Calculated properties

gas-phase reaction Cu(acac)(py) → Cu(acac) + pyridine, acac: acetylacetonato, py: pyridine
functional: PBE0-D3(BJ)
reactant Cu-N distance to the leaving group: 1.891 angstrom
total Wiberg-Mayer bond index to the leaving ligand: 0.35
compliance-based force constant of the bond that breaks: 168 N/m
Σq_Bader over the atoms of the leaving ligand, reactant state: 0.10 e
electronic dissociation energy to unrelaxed fragments: 170 kJ mol⁻¹

gas-phase reaction CuCl(py) → CuCl + pyridine, py: pyridine
functional: PBE0-D3(BJ)
reactant Cu-N distance to the leaving group: 1.881 angstrom
total Wiberg-Mayer bond index to the leaving ligand: 0.34
compliance-based force constant of the bond that breaks: 187 N/m
Σq_Bader over the atoms of the leaving ligand, reactant state: 0.12 e
electronic dissociation energy to unrelaxed fragments: 193 kJ mol⁻¹